Crystal, Case, Theory, Remark, Core-level C 1s binding-energy shift (relative to C bonded to 2 O and C in gaseous EtCOOH) [eV]
amorphous SiO2 with 4.1 OH groups/nm², "C atom (in a molecule with no bond to the surface; bonded to 2 O and C) of intact adsorbed EtCOOH, coverage 0.69 per nm²", HSE06 ΔSCF on r²SCAN+rVV10 geometries, "not checked against measurements; one small patch, and a learned potential made the glass; the surface is metastable, as it has a lower form", -0.38